First-principles data

| compound | space group | system | theory | average nearest-neighbour interatomic distance [angstrom] | vertical distance between the top and bottom atoms [angstrom] | mean layer spacing [angstrom] |
|---|---|---|---|---|---|---|
| Sb2S3 | P21/m, #11 | ultrathin sheet, 2L | r²SCAN+D3(BJ) | 2.516 | 8.553 | 5.529 |